[TASK on r2SCAN geometries] As-substituted 4H-SiC (P63mc, dopant concentration 3.8×10²⁰ cm⁻³, 0.781% of C positions), periodic array of neutral dopants, site beside 4 Si (hexagonal), at the undoped r2SCAN lattice, site symmetry 3m, no spin-orbit coupling (remark: the same calculation in HSE06 missed its lab check; another form is close in energy, and other methods may prefer it): c-axis optical effective mass of the undoped host at the same electron density in the rigid-band approximation = 0.404 m0, m_opt,⊥c (undoped host, RBA, matched electron concentration) = 0.384 m0
[LAK on r2SCAN geometries] InGaZnO₄ (space group R3m) doped with 3.1×10²¹ cm⁻³ Ti on 25% of the Zn sites, crystal with Ga and Zn in separate layers, periodic array of neutral dopants, at the undoped r2SCAN lattice, no spin-orbit coupling (remark: the same calculation in HSE06 missed its lab check; dopant states pin the Fermi level, so the carrier count is an estimate): c-axis optical effective mass of the undoped host at the same electron density in the rigid-band approximation = 0.944 m0, m_opt,⊥c (undoped host, RBA, matched electron concentration) = 0.519 m0
[DFT (r2SCAN)] 1.3×10²¹ cm⁻³ As-doped SiC (polytype 4H, P63mc, Si-site dopant fraction 2.78%), periodic array of neutral dopants, site beside 4 C (quasi-cubic), at the undoped r2SCAN lattice, site symmetry 3m, no spin-orbit coupling (remark: the same calculation in HSE06 missed its lab check; another form is close in energy, and other methods may prefer it): c-axis optical effective mass of the undoped host at the same electron density in the rigid-band approximation = 0.694 m0, m_opt,⊥c (undoped host, RBA, matched electron concentration) = 0.376 m0
[HSE06 on r2SCAN geometries] As-substituted SnO₂ (P42/mnm, Sn-site dopant fraction x = 6.25%, N_As = 1.7×10²¹ cm⁻³), periodic array of neutral dopants, at the undoped r2SCAN lattice, no spin-orbit coupling (remark: this method missed its lab check): c-axis optical effective mass of the undoped host at the same electron density in the rigid-band approximation = 0.376 m0, m_opt,⊥c (undoped host, RBA, matched electron concentration) = 0.463 m0